Calculated properties

ZrIrSi (Pnma) was studied in LDA, where its enthalpy of formation equals -1.2 eV/atom.